Q: What does DFT-r2SCAN give for Al3 Au1 Ca1 Ge2 La2 [Amm2]?
A: The mass density is 6.049 g/cm3, the nearest-neighbor distance averaged over all atoms is 2.845 Å, the unit-cell parameter a is 4.426 Å, the unit-cell parameter b is 12.26 Å, the c lattice constant is 7.497 Å and the ⟨d⟩ from the Au site to its 9 NNs is 2.870 Å.

Q: What does DFT-r2SCAN give for NaLiRaSnSe4 [I-4]?
A: The theoretical minimum direct energy gap is 2.404 eV.

Q: What does DFT-HSE06 give for Ca4 Cl1 I1 N2 [P-6m2]?
A: The theoretical minimum direct energy gap is 3.527 eV.

Q: What does DFT-r2SCAN give for Cd1 Hg1 S1 Se3 Zn2 [Cm] ((001) biaxial strain, ε = -1.5%)?
A: The theoretical band gap is 0.76 eV.

Task: estimate the DFT (LDA) result for Ca6SnPbNF [F-43m].
Answer: ΔE$_{f}$ -1.58 eV per atom

Task: estimate the BEEF-vdW result for C3 Si2 Ta1 [Imm2].
Answer: mean atomic volume 11.7 A^3/atom

Q: What does DFT-r2SCAN give for δ-AuSn?
A: The resistivity ρ at 300 K is 11.8 μΩ·cm.
As measured, it has a resistivity of 8 μΩ cm (298 K).

Task: estimate the DFT-PBEsol result for BaPb3S4 [Cmmm] (+0.8% uniaxial strain along [010]).
Answer: mean atomic volume 27.3 A^3/atom